Calculations on the 1L-SnS/RuO2 (110) interface with r²SCAN+rVV10 (remark: the sheet didn't stay whole) yield a unrelaxed work of separation of 1.73 J/m², a spacing of 1.60 Å, a work function of the contact of 5.48 eV and a change of vacuum level on adding the sheet of -1.20 eV. With r²SCAN+rVV10, we obtain for the 1L-PdSe2/NbS2 interface a unrelaxed work of separation of 0.332 J/m², a spacing of 2.97 Å, a work function of the contact of 6.29 eV and a change of vacuum level on adding the sheet of -0.746 eV. With r²SCAN+rVV10, we obtain for the 1L-MoTe2/Rh (111) interface a unrelaxed work of separation of 1.69 J/m², a spacing of 2.40 Å, a work function of the contact of 5.24 eV and a change of vacuum level on adding the sheet of -0.830 eV. With r²SCAN+rVV10, we obtain for monolayer WSSe (Se side down) on Nb2CS2 a unrelaxed work of separation of 0.376 J/m², a spacing of 3.22 Å, a work function of the contact of 5.79 eV and a change of vacuum level on adding the sheet of 0.155 eV. Calculations on the 1L-PtSe2/Ru (10-10) interface with r²SCAN+rVV10 (remark: the sheet didn't stay whole) yield a unrelaxed work of separation of 2.45 J/m², a spacing of 1.88 Å, a work function of the contact of 4.83 eV and a change of vacuum level on adding the sheet of 0.315 eV. Calculations on monolayer PtSe2 on Ta2Se with r²SCAN+rVV10 yield a unrelaxed work of separation of 0.360 J/m², a spacing of 3.24 Å, a work function of the contact of 3.77 eV and a change of vacuum level on adding the sheet of 0.760 eV. Calculations on the 1L-MoSSe (Se side down)/Y (0001) interface with r²SCAN+rVV10 yield a unrelaxed work of separation of 1.62 J/m², a spacing of 2.46 Å, a work function of the contact of 3.33 eV and a change of vacuum level on adding the sheet of 1.67 eV. With r²SCAN+rVV10, we obtain for the 1L-GaTe/Cr (110) interface a unrelaxed work of separation of 1.35 J/m², a spacing of 2.42 Å, a work function of the contact of 4.97 eV and a change of vacuum level on adding the sheet of -0.776 eV. Calculations on the 1L-MoTe2/Ta (111) interface with r²SCAN+rVV10 yield a unrelaxed work of separation of 1.61 J/m², a spacing of 2.30 Å, a work function of the contact of 3.91 eV and a change of vacuum level on adding the sheet of 0.379 eV. With r²SCAN+rVV10, we obtain for the 1L-MoTe2/Ti3C2Cl2 interface a unrelaxed work of separation of 0.263 J/m², a spacing of 3.63 Å, a work function of the contact of 4.51 eV and a change of vacuum level on adding the sheet of 0.0773 eV. Calculations on the 1L-MoSe2/Au (110) interface with r²SCAN+rVV10 yield a unrelaxed work of separation of 0.819 J/m², a spacing of 2.56 Å, a work function of the contact of 5.01 eV and a change of vacuum level on adding the sheet of -0.636 eV. Calculations on the 1L-ZrS3/TaS2 interface with r²SCAN+rVV10 yield a unrelaxed work of separation of 0.280 J/m², a spacing of 3.30 Å, a work function of the contact of 6.11 eV and a change of vacuum level on adding the sheet of -0.152 eV.